With PBE, we obtain for CoMnNi<sub>6</sub> (P4/mmm) (+1.5% uniaxial strain along [001]) a mean transverse strain of -0.519 %.
Calculations on AlAsGaSb (R3m) (+2% uniaxial strain along [0001]) with PBEsol yield a mean transverse strain of -0.385 %.
Calculations on HfOs<sub>2</sub> Laves phase (+0.75% uniaxial strain along [11-20]) with r2SCAN yield a mean transverse strain of -0.243 %.
Calculations on Ru4Pt2NiAl7 (P4mm) (+2.4% uniaxial strain along [110]) with r2SCAN yield a mean transverse strain of -0.557 %.
Calculations on N<sub>3</sub>NbZr<sub>2</sub> (I4/mmm) (+1% uniaxial strain along [001]) with PBE yield a mean transverse strain of -0.156 %.
Calculations on BiGeScTe<sub>4</sub> (I-4m2) (+1% uniaxial strain along [001]) with r2SCAN yield a mean transverse strain of -0.075 %.
With PBE, we obtain for CsMo<sub>2</sub>O<sub>8</sub>Sc (P-3m1) (-1% uniaxial strain along [1-100]) a mean transverse strain of 0.357 %.
Calculations on rutile O<sub>2</sub>Sn (P4<sub>2</sub>/mnm) (-2% uniaxial strain along [001]) with PBEsol yield a mean transverse strain of 0.748 %.
With LDA, we obtain for Pt4AgCuIn2 (P4/mmm) (-1.5% uniaxial strain along [110]) a mean transverse strain of 0.499 %.
With PBE, we obtain for HfZrO4 (P-4m2) (+1.6% uniaxial strain along [110]) a mean transverse strain of -0.299 %.
Calculations on AlAs<sub>4</sub>GaIn<sub>2</sub> (P-42m) (+1.6% uniaxial strain along [001]) with r2SCAN yield a mean transverse strain of -0.521 %.
Calculations on PbFCl (P63/mmc) (-0.5% uniaxial strain along [0001]) with PBE yield a mean transverse strain of 0.085 %.